DFT results

Task: estimate the r²SCAN+rVV10 result for Cr(CO)$_{6}$ adsorbate on a clean TiN(100) substrate (molecularly adsorbed at 0.86 per nm²).
Answer: length of the shortest adsorbate-to-surface O-Ti bond 2.13 Å, length of the shortest adsorbate-to-surface C-Ti bond 2.11 Å, largest change in Cr-C bond length on adsorption 0.221 Å and largest change in C-O bond length on adsorption 0.091 Å